Simulation summary

Within DFT (r2SCAN), YPd4Au8 (space group I4/mmm) is found to have an Y 4d partial density of states at the Fermi level per eV per Y atom of 0.29, a Pd 4d partial density of states at the Fermi level per eV per Pd atom of 0.29 and an Au 5d partial density of states at the Fermi level per eV per Au atom of 0.090.